First-principles data

At the DFT-r2SCAN level, a Ca_Al-La_Al pair in sapphire (Al2O3) (most favourable atomic arrangement for each defect charge) (remark: not checked against measurements) shows a trace of the relaxation volume tensor for q = -1, EF at the VBM of 29.6 Å3, a relaxation volume for q = -1, EF at the CBM of 21.7 Å3, a ∂E^f/∂ε_biax, (001) plane, tensile ε > 0, q = -1, EF = VBM of -1078 meV/%, a dE_f/dε for uniaxial stress ∥ [100] (ε > 0 in tension, q = -1, EF = E_VBM, min. over orientations) of -406 meV/% and a max ∂E_form/∂ε for [100] uniaxial stress, tension positive, maximum taken over orientations, charge state q = -1, εF = VBM of -367 meV/%.
At the DFT-r2SCAN level, the rearranged defect that began as C on Al's site in NiAl (Pm-3m) (remark: a host atom left its site as it relaxed) shows a point-defect relaxation volume from a 216-site supercell calculation of 1.8 Å3, a nearest defect atom–Ni distance of 1.76 Å and a Δr(C) from the original site center of 1.14 Å.